Simulation summary

Formula & Space group & System & Functional & Remark & Orientationally averaged effective hole mass (harmonic average) [m_0] \\
\hline
BaAlGeH & No. 156 & (0001) in-plane biaxial strain of +2%, no out-of-plane cell relaxation & LDA (VWN) & doubtful & 0.534 \\